Simulation summary

Compound, Symmetry, Theory, Remark, Enthalpy of mixing ΔH_mix from the Cmmm end members Na₂GeBr₄ and Na₂GeCl₄ [meV/atom]
Na₂GeBrCl₃, Amm2, DFT-PBEsol, doubtful: the cell and its end members may not have kept one structure, -5.713
Na2GeBr3Cl, Amm2, DFT-PBEsol, doubtful: the cell and its end members may not have kept one structure, 6.417
Na₂GeBr₂Cl₂, Cmmm, DFT-r2SCAN, doubtful: the cell and its end members may not have kept one structure, -10.28